Formula; Symmetry; Case; Method; Result
PbS2Zn2; P3m1, no. 156; wavelength: 555, thickness: 200; DFT (PBEsol); "least plasma energy over polarisations 0.09 eV; ratio of the second-greatest to the greatest of the three principal plasma energies 1; width of the clear window above the lowest plasmon 0.00 eV; reflectance at 555 nm 33 %; plasmonic quality −ε1/ε2 at 555 nm 0.00; lightness L* 65"
Ba2NaTl9; P4/mmm, no. 123; wavelength: 633, thickness: 10; DFT (PBEsol); "yellowness b* 5; chroma C* 5; share of sunlight that a flat surface absorbs 21 %; transmittance of daylight through a film 10 nm thick 31 %; width of the hyperbolic range of photon energy 0.00 eV; contrast of the reflectance between polarisations at 633 nm 4 points"